Calculated properties

Interstitial N next to interstitial N in wurtzite AlN in P63mc (charge +1, spin 1/2, about C1 symmetry, nucleus: N with 2 N at 1.34 to 1.39 Å and 1 Al at 1.78 Å, part of the defect, 1.34 Å from the atom with the most spin) was studied in DD-PBE0 on HSE06 geometries, where its a_iso(¹⁴N) equals 20.0 MHz, its dipolar hyperfine coupling T of ¹⁴N (A∥ = A_iso + 2T) equals 19.7 MHz, its quadrupolar coupling constant CQ for nitrogen-14 equals 4.68 MHz and its net unpaired spin inside the atomic Voronoi polyhedron equals 0.320 electrons.